Simulation summary

Calculations on SrSiF6 (R-3) with DD-r²SCANH with spin-orbit coupling yield a calculated band gap of 14.1 eV.